Calculated properties

| formula | symmetry | functional | result |
|---|---|---|---|
| CoTi4(PO4)6 | R-3 | r2SCAN+U | one-dimensional rms displacement of Co atoms at 298 K 0.088 Å; one-dimensional rms displacement of Ti atoms at 298 K 0.067 Å; one-dimensional rms displacement of P atoms at 298 K 0.068 Å; one-dimensional rms displacement of O atoms at 298 K 0.099 Å |
| ZnSe | - | r2SCAN | one-dimensional rms displacement of Zn atoms at 298 K 0.111 Å; one-dimensional rms displacement of Se atoms at 298 K 0.095 Å |
| Zr5Sn4 | P63/mcm | r2SCAN | one-dimensional rms displacement of Zr atoms at 298 K 0.074 Å; one-dimensional rms displacement of Sn atoms at 298 K 0.074 Å |
| Rb2CoF4 | I4/mmm | r2SCAN+U | one-dimensional rms displacement of Rb atoms at 298 K 0.118 Å; one-dimensional rms displacement of Co atoms at 298 K 0.088 Å; one-dimensional rms displacement of F atoms at 298 K 0.121 Å |
| Al2BiSb | I-42d | r2SCAN+rVV10 | one-dimensional rms displacement of Al atoms at 298 K 0.113 Å; one-dimensional rms displacement of Bi atoms at 298 K 0.107 Å; one-dimensional rms displacement of Sb atoms at 298 K 0.103 Å |
| La2O2(O2) | C2/m | r2SCAN | one-dimensional rms displacement of La atoms at 298 K 0.068 Å; one-dimensional rms displacement of O atoms at 298 K 0.092 Å |
| Zr5Sn3Si | P63/mcm | r2SCAN | one-dimensional rms displacement of Zr atoms at 298 K 0.071 Å; one-dimensional rms displacement of Sn atoms at 298 K 0.072 Å; one-dimensional rms displacement of Si atoms at 298 K 0.080 Å |
| Bi4Te3Se3 | R3m | r2SCAN+rVV10 | one-dimensional rms displacement of Bi atoms at 298 K 0.116 Å; one-dimensional rms displacement of Te atoms at 298 K 0.110 Å; one-dimensional rms displacement of Se atoms at 298 K 0.105 Å |